DFT results

Q: What does r2SCAN+D4 give for K₆Yb₃P₅S₂₀ in C2/c?
A: The enthalpy of formation is -1.16 eV atom⁻¹.

Task: estimate the r2SCAN+rVV10 result for Sr(NO₃)₂ in Pa3̄.
Answer: enthalpy of formation -1.23 eV atom⁻¹
Measurements on it find a formation enthalpy of -975.9 kJ/mol (298 K).